{"compound": "baddeleyite (ZrO2)", "system": "Ge_Zr-Ge_Zr pair, charge +1, spin 1/2, about Ci symmetry, nucleus: Zr with 7 O at 2.01 to 2.31 Å, 2.26 Å from the atom with the most spin, mean of 2 alike", "method": "r²SCAN on HSE06 geometries", "remark": "the isotropic part is numerically unsure by about 3 MHz; the isotropic part lacks core polarization; in a test radical the isotropic part was over 25% off the all-electron value", "isotropic ⁹¹Zr HFCC [MHz]": 2.71}
{"compound": "ordered Hf0.5Zr0.5O2", "space_group": "Pc", "system": "Si_Hf-C_O pair, polar orthorhombic phase, Hf and Zr in alternate (001) planes, charge +1, spin 1/2, on the O site with 2 Hf and 1 Zr at a mean 2.11 Å, about C1 symmetry, nucleus: Zr with 7 O at 2.09 to 2.26 Å, 3.12 Å from the atom with the most spin", "method": "DD-PBE0 on HSE06 geometries", "remark": "the isotropic part is numerically unsure by about 3 MHz; the isotropic part lacks core polarization", "isotropic ⁹¹Zr HFCC [MHz]": -13.9}